formula	symmetry	case	theory	result
Cd3Zn3SSe5	P3m1	-	M06-SX	mean atomic volume 25.0 Å^3/atom
UPSe	P4/nmm	+1.6% uniaxial strain along [001]	DFT (PBEsol)	avg. transverse strain ε_T -0.445 %